Simulation summary

compound & symmetry & system & theory & remark & result & lab value \\
\hline
FeB-type hafnium monosilicide & - & (100)-oriented surface, film 10.3 angstroms in thickness & LDA & doubtful: it includes the strain energy of another functional's geometry & specific surface energy 2.7 J/m² & - \\
InGa$_{2}$Al$_{2}$As$_{5}$ & #44 & (010)-oriented surface, film 6.1 angstroms in thickness & RPBE & doubtful: it includes the strain energy of another functional's geometry & specific surface energy 0.5 J/m² & - \\
Ni$_{2}$GeSi & #31 & - & optB88-vdW & - & DOS near E$_{F}$ (about ±0.2 eV) 0.277 states/eV per atom & - \\
B2 CoFe & Pm-3m & (110) surface, 4.0 Å film & PBE & - & workfunction 4.4 eV & - \\
PtNiSi$_{2}$ & #31 & (010)-oriented surface, film 10.8 angstroms in thickness & WC & - & DOS near E$_{F}$ (about ±0.2 eV) 0.328 states/eV per atom & - \\
t-zirconium(IV) oxide & - & (100)-oriented surface, film 7.2 angstroms in thickness & vdW-DF-cx & - & electron affinity (EA) 2.6 eV & ZrO2 (phase not stated): electron affinity = 2.5 eV \\
Zn$_{5}$S$_{4}$Te & #119 & - & SevenNet-l3i5 (machine-learned potential) & - & formation energy per atom -0.7 eV/atom & - \\
GeSiO$_{4}$ & #12 & (100)-oriented surface, film 13.1 angstroms in thickness & PBEsol & - & E$_{vac}$ − E$_{VBM}$ 6.4 eV & - \\